Simulation summary

Ca<sub>3</sub>Al<sub>4</sub>Zn<sub>2</sub> in P-62m, constrained to the Ca<sub>3</sub>Al<sub>4</sub>Sn<sub>2</sub> lattice
functional: GGA-PBEsol
resistivity at 300 K: 27.8 μΩ cm

Zr<sub>4</sub>ZnInN<sub>2</sub> in P-6m2
functional: r²SCAN
resistivity at 300 K: 74.3 μΩ cm

CoCuAl<sub>4</sub> in R-3m, constrained to the PtCuAl<sub>4</sub> lattice
functional: r²SCAN
resistivity at 300 K: 12.1 μΩ cm

TaTiB<sub>4</sub> in P6/mmm
functional: r²SCAN
resistivity at 300 K: 5.6 μΩ cm

YRhBC in P4/nmm
functional: r²SCAN
resistivity at 300 K: 14.5 μΩ cm

LaZn3 in Pmmn
functional: GGA-PBEsol
resistivity at 300 K: 46.3 μΩ cm

LuCuSn in P63mc
functional: GGA-PBEsol
resistivity at 300 K: 16.6 μΩ cm

Y<sub>3</sub>CuZn<sub>3</sub>Si<sub>2</sub> in P-62m
functional: r²SCAN
resistivity at 300 K: 38.9 μΩ cm

AuCuSi in F-43m
functional: r²SCAN
resistivity at 300 K: 7.6 μΩ cm

NiRh2Zn3 in P4/mmm, on the lattice of NiAu2Zn3
functional: r²SCAN
resistivity at 300 K: 10.0 μΩ cm

Pd<sub>4</sub>Mg<sub>3</sub>Al in I4/mmm
functional: GGA-PBEsol
resistivity at 300 K: 6.0 μΩ cm

ZrRu<sub>2</sub>Si<sub>2</sub> in I4/mmm, constrained to the ZrNi<sub>2</sub>Si<sub>2</sub> lattice
functional: GGA-PBEsol
resistivity at 300 K: 13.8 μΩ cm

ZrAuGa in C2/m
functional: r²SCAN
resistivity at 300 K: 50.1 μΩ cm

CaLu<sub>2</sub>Ru in P4/mmm
functional: r²SCAN
resistivity at 300 K: 10.4 μΩ cm

Hf2TaCN2 in I4/mmm
functional: GGA-PBEsol
resistivity at 300 K: 15.1 μΩ cm

Mg<sub>4</sub>CuAg<sub>2</sub> in R-3m
functional: r²SCAN
resistivity at 300 K: 6.7 μΩ cm

Ru<sub>3</sub>CuAl<sub>2</sub> in P3m1
functional: GGA-PBEsol
resistivity at 300 K: 50.1 μΩ cm

Be2Ru in P63/mmc
functional: GGA-PBEsol
resistivity at 300 K: 39.3 μΩ cm

Y3Al4Ge2 in P-62m
functional: GGA-PBEsol
resistivity at 300 K: 85.0 μΩ cm

MgSi<sub>2</sub> in R-3m
functional: r²SCAN
resistivity at 300 K: 32.5 μΩ cm

TiNbWRu in Pmmm
functional: r²SCAN
resistivity at 300 K: 9.7 μΩ cm

ordered CuS<sub>0.5</sub>Te<sub>0.5</sub> in P-4m2, +2.4% biaxial (100) strain at constant perpendicular cell length
functional: r²SCAN
resistivity at 300 K: 24.3 μΩ cm

Pt<sub>5</sub>ZnAl<sub>2</sub> in Cmmm
functional: GGA-PBEsol
resistivity at 300 K: 19.9 μΩ cm

TaNiP in P-6m2
functional: GGA-PBEsol
remark: doubtful
resistivity at 300 K: 51.2 μΩ cm

NbW<sub>2</sub> in Fd-3m
functional: r²SCAN
remark: doubtful: two programs disagree under PBEsol
resistivity at 300 K: 76.4 μΩ cm

Lu2SiSe in P4/mmm
functional: r²SCAN
resistivity at 300 K: 18.8 μΩ cm

TiZn<sub>3</sub> in P6<sub>3</sub>/mmc
functional: GGA-PBEsol
resistivity at 300 K: 32.3 μΩ cm

NiCuAl<sub>2</sub> in Fm-3m
functional: GGA-PBEsol
resistivity at 300 K: 5.7 μΩ cm

MgTiIrZn in F-43m
functional: GGA-PBEsol
resistivity at 300 K: 41.1 μΩ cm

Nb<sub>3</sub>VGa<sub>2</sub>C<sub>2</sub> in P3m1
functional: r²SCAN
resistivity at 300 K: 28.6 μΩ cm

SrGa<sub>3</sub>Al in I4mm
functional: r²SCAN
remark: doubtful
resistivity at 300 K: 20.8 μΩ cm

NbTiWSi<sub>6</sub> in P2
functional: GGA-PBEsol
resistivity at 300 K: 32.6 μΩ cm